bare Si(100), with buckled dimers (p(2×2)), reaction Si2H6 → SiH3* + SiH3*, 1.18 nm² cell, gas at 10 Pa
functional: transition-state theory on optB88-vdW//r2SCAN+rVV10
remark: r2SCAN+rVV10 missed its lab check on sticking probabilities; a lower path may exist; an approximate top, which may be no true saddle
log10 of the net rate per site in s⁻¹, ignoring competing reactions (150 °C): -0.1
log10 of the net rate per site in s⁻¹, ignoring competing reactions (250 °C): 0.1
log10 of the net rate per site in s⁻¹, ignoring competing reactions (350 °C): 0.3
log10 of the net rate per site in s⁻¹, ignoring competing reactions (450 °C): 0.5

the gas-phase reaction MoOF4 + Si(OOH)(OSiH3)3 → MoO(OOSi(OSiH3)3)F3 + HF, second reactant: a molecular model of a hydroperoxide; surface modeled: silica
functional: PW6B95-D3(BJ)//ωB97X-D3(BJ)
remark: not checked against measurements; the new group bends back onto the metal, which a surface may not allow
reaction enthalpy at 298 K: -8.7 kJ/mol

interstitial hydrogen in amorphous InGaZnO4 quenched at 270 K/ps, defect charge +1, OH group bound through O to two Zn (2.06, 2.26 Å) and one In (2.11 Å), next-nearest O at 1.86 Å from H
functional: r²SCAN
remark: a learned potential made the glass; this method's wavenumbers just missed their lab check
harmonic O-H stretch wavenumber: 3421 cm-1
O-H bond length: 0.978 Å
Bader charge of H: 0.59 e

the gas-phase reaction BMe2(NHMe) → BMe2 + NHMe
functional: a collision-limit estimate on ωB97M-V//PBE0-D3(BJ)
remark: not checked against measurements
log10 of an upper bound on the high-pressure rate constant in s⁻¹ (200 °C): -40.7
log10 of an upper bound on the high-pressure rate constant in s⁻¹ (300 °C): -30.1
log10 of an upper bound on the high-pressure rate constant in s⁻¹ (400 °C): -22.7

an O vacancy near the interface of amorphous HfO2 on amorphous SiO2, 5.5 Å into the amorphous HfO2 from interface 1, at a site bonded to 3 Hf
functional: HSE06
remark: one site in one model; a lower structure may be missing; this method missed its lab check
vertical level above valence band of amorphous HfO2 (charge +2 to +1): 4.91 eV
relaxation energy after the vertical transition (charge +2 to +1): 1.19 eV
vertical level above valence band of amorphous HfO2 (charge +1 to +2): 2.45 eV
relaxation energy after the vertical transition (charge +1 to +2): 1.27 eV
mass-weighted displacement ΔQ between the charge states (+2/+1): 6.0 amu^½ Å

3C-silicon carbide (space group F-43m, no. 216), H at the C position, neutral, off-center H, 1 unpaired electron, defect concentration 1×10²⁰ cm⁻³
functional: PBEsol (partly with r2SCAN force constants) + T-matrix and Boltzmann transport
remark: the same calculation in r2SCAN missed its lab check; leaves out scattering by the defect's spin or reorientation; may not be converged in the phonon mesh; from a small supercell, whose images affect the defect strongly
reduction of the lattice thermal conductivity at 300 K: 64 %
added thermal resistivity at 300 K: 3.7 m K/kW

β-Si3N4(0001) with surface group densities of 6.0 nm⁻² for NH2 and 6.0 nm⁻² for NH, etch step (*N)2(*NH)SiH + HF(g) → (*N)2SiHF···*NH2 (HF adding across the Si-N back bond (to *NH)), 1.50 nm² surface cell
functional: r2SCAN+rVV10
remark: charges from the smooth valence density
Bader charge of the reacting Si atom at the transition state: 2.97 e
Bader charge of the reacting N atom at the transition state: -1.81 e
Bader charge of the reacting F atom at the transition state: -0.84 e
Bader charge of the reacting H atom at the transition state: 0.56 e

H interstitial in a TiN(001)/monoclinic HfO2(010)/TiN(001) stack containing 7.5 additional O per nm², 9.4×10¹³ defects/cm² in monoclinic HfO2, 6.6 Å from the electrode's outermost atomic layer at interface 1
functional: LAK
remark: one site in one model; only one void was searched; not checked against measurements
formation energy at the electrode's Fermi level (against H2 molecules): 0.95 eV

amorphous In-Zn mixed oxide with a molar In-to-Zn ratio of 5:1, In atom (bonded to 6 O at 2.07 to 2.27 Å), non-defective cell, melt-quench realization 2
functional: r2SCAN with semicore states
remark: such values missed their lab check, which had only other elements; a learned potential made the glass
quadrupole coupling C_Q of ¹¹⁵In: -214 MHz

Mo (space group Im-3m), Si migration by the vacancy mechanism, path: the lowest for long-range travel, on Mo's site, paired with a vacancy of Mo
functional: RPBE
remark: a rival form or path lies close; the same calculation in PBEsol missed its lab check
migration volume (positive if pressure raises the barrier): -0.1 Å³
slope of the migration barrier with tensile biaxial strain in the (110) plane (minimum over orientations): -42 meV/%
slope of the migration barrier with tensile biaxial strain in the (110) plane (maximum over orientations): 47 meV/%
slope of the migration barrier with tensile strain under uniaxial stress along [100] (minimum over orientations): -15 meV/%
slope of the migration barrier with tensile strain under uniaxial stress along [100] (maximum over orientations): 8 meV/%

bilayer SnS2 in antiparallel alignment as it slides from the AbC AcB to the AbC BaC configuration, vertical pressure P_z = 4 GPa, site labels in bottom-up order, uppercase anions
functional: HSE06-D3(BJ) on r2SCAN+rVV10 geometries
remark: not checked against measurements
change in the electrostatic potential step (vacuum above minus below): -74.1 mV
switchable 2D polarization (half the magnitude of the change in the vertical dipole per area): 0.328 pC/m

an isolated pair of neutral P and Br atoms, lowest electronic state found, head-on collision, by centre-of-mass energy
functional: scalar-relativistic ωB97M-V
remark: not checked against measurements
distance of closest approach (at 1 eV): 1.695 Å
distance of closest approach (at 3 eV): 1.626 Å
distance of closest approach (at 10 eV): 1.477 Å
distance of closest approach (at 30 eV): 1.276 Å
distance of closest approach (at 100 eV): 1.000 Å
distance of closest approach (at 300 eV): 0.735 Å

isolated gallium atom on a free-standing hexagonal BN monolayer with a single nitrogen vacancy
functional: HSE06+rVV10 on r2SCAN+rVV10 geometries
remark: not checked against measurements
barrier to pass through the sheet from where it lands (from above): 3.56 eV
barrier to pass through the sheet from where it lands (from below): 3.56 eV

the gas-phase dissociative ionization e⁻ + AlCpH2 → AlH2 + Cp⁺ + 2 e⁻
functional: r2SCAN-D4//ωB97X-D3(BJ)
remark: not checked against measurements
thermochemical threshold energy at 0 K: 11.45 eV

the reaction AlHCl2* → AlHCl* + Cl* on Rh(111)
functional: RPBE//rev-vdW-DF2
activation barrier from the adsorbed reactant: 0.24 eV
energy of the transition state relative to the gas-phase reactant: -1.69 eV

wurtzite AlN (space group P63mc), In on Al's site, in its lowest form at each charge
functional: DD-r2SCAN
remark: not checked against measurements
relaxation volume (charge 0): 8.7 Å³
slope of the formation energy with tensile biaxial strain in the (001) plane (charge 0): -171 meV/%
slope of the formation energy with tensile strain under uniaxial stress along [100] (charge 0): -61 meV/%

cubic Y2O3 (space group Ia-3), Sb on Y's site, charge +2, on the Y site with 6 O at 2.28 Å, atom: O with 1 Sb at 2.03 Å and 3 Y at 2.35 to 2.43 Å, 2.0 Å from the defect
functional: PBEsol ΔSCF on r2SCAN geometries
remark: such values missed their lab check
core-level O 1s binding-energy shift (relative to the perfect crystal): 1.22 eV

bare β-Ga2O3 (010) surface, surface O atom (bonded to 2 Ga, and to Mo of the adsorbate; 0.1 Å above the adsorbate-free surface's top heavy atom) beside the adsorbed product of the step MoO2Cl2 → MoO2Cl* + Cl*, surface coverage 0.73 nm⁻²
functional: r2SCAN on r2SCAN+rVV10 geometries
remark: the surface is metastable, as it has a lower form; the product may have lower forms
Bader charge of O (ground state): -1.19 e
Bader charge of O (with the core hole, counting its charge): -0.76 e

an O vacancy near the interface of HfO2/SiO2 on Si(001), 2.6 Å into the amorphous SiO2 from interface 1, the upper (001) face of Si against SiO2, total charge 0, reaction: among the atoms of Si-Si + HF, a step that breaks F-H and forms Hf-O, O-Hf, Si-H and Si-F
functional: HSE06
remark: one path at one site in one model; the reactants have a lower arrangement; not checked against measurements
reaction energy (final less initial state): -3.77 eV

alpha-alumina, Se at the O position
functional: r2SCAN with HSE06 band edges
remark: an unsure finite-size correction; the host's gap may be too narrow
transition level above valence band (+5/+4): 1.25 eV
transition level below conduction band (+5/+4): 6.86 eV

Cu2O(100) with a bridging OH density of 5.6 nm⁻², as a model of the native oxide on Cu, reaction Ru(EtCp)(dmpd) → C14H19Ru* + H* (by C-H scission; Ru(EtCp)(dmpd) = (2,4-dimethylpentadienyl)(ethylcyclopentadienyl)ruthenium), lateral cell area 1.43 nm², under 10 Pa of gas
functional: transition-state theory on r2SCAN+rVV10
remark: this method missed its lab check on sticking probabilities; a by-product's leaving isn't counted; crowded by its periodic images; the product can fall back, so it assumes a further step that takes 1 s; with estimated vibrations
log10 of the net rate per site in s⁻¹, ignoring competing reactions (150 °C): -14.4
log10 of the net rate per site in s⁻¹, ignoring competing reactions (250 °C): -14.4
log10 of the net rate per site in s⁻¹, ignoring competing reactions (350 °C): -14.5
log10 of the net rate per site in s⁻¹, ignoring competing reactions (450 °C): -14.5

amorphous In-Zn mixed oxide with a molar In-to-Zn ratio of 2:1, O atom (bonded to 5 In; 3.69 Å from the defect) at interstitial H (charge -1; as a hydroxyl; nearest metals Zn at 2.5 Å, Zn at 2.6 Å, In at 2.6 Å, In at 2.6 Å and In at 2.8 Å)
functional: r²SCAN
remark: not checked against measurements; a learned potential made the glass; it may ionize in a larger cell; metals trap two of the electrons, and in HSE06 such forms are almost never as stable as charge +1; includes a lasting rearrangement of the glass; without the cell's charged background, about 0.2 eV higher per unit of positive charge; with the core hole its sign may differ
initial-state O 1s binding-energy shift (relative to its element's mean in the defect-free film): 0.05 eV
initial-state O 1s binding-energy shift (relative to the same atom without the defect): 0.09 eV

amorphous In-Ga-Zn oxide (In:Ga:Zn = 4:1:1), O atom (bonded to 1 In, 1 Ga and 1 Zn; to 2 In, 1 Ga and 1 Zn without the defect; 3.52 Å from the defect) at interstitial H (charge -1; as a hydroxyl; nearest metals Ga at 2.5 Å, In at 2.6 Å, In at 2.7 Å, Ga at 2.8 Å and In at 3.1 Å)
functional: LAK on r2SCAN geometries
remark: such values missed their lab check; a learned potential made the glass; metals trap two of the electrons, and in HSE06 such forms are almost never as stable as charge +1; includes a lasting rearrangement of the glass
quadrupole coupling C_Q of ¹⁷O: 4.54 MHz

sp²-bonded amorphous BN, one Kr atom
functional: transition-state theory on rev-vdW-DF2 on r2SCAN+rVV10 geometries
remark: not checked against measurements; the glass is a bond-switching model; uncertain by an order of magnitude or more; a real film may be far more permeable
log10 of the permeability in mol/(m s Pa) (dilute gas, 25 °C, median over 5 cells): -88.3
log10 of the permeability in mol/(m s Pa) (dilute gas, 200 °C, median over 5 cells): -61.1
log10 of the permeability in mol/(m s Pa) (dilute gas, 400 °C, median over 5 cells): -47.3